DFT-LDA predicts that a nanosheet of MoSSe has an a-axis lattice constant of 3.185 angstrom, a mean distance to the closest neighbouring atom of 2.425 angstrom, a distance between the outermost atomic planes of 3.216 angstrom, a shortest Se–neighbor distance in the first coordination shell of 2.501 angstrom and a maximum first-shell Se–neighbour separation r_max of 2.501 angstrom.
PBE+U predicts that Na3Fe3TiO8 (P2/m) has an a-axis lattice constant of 5.240 angstrom, a b of 6.049 angstrom, a cell parameter along the c axis of 5.801 angstrom and a conventional unit cell angle β of 108.0 degrees.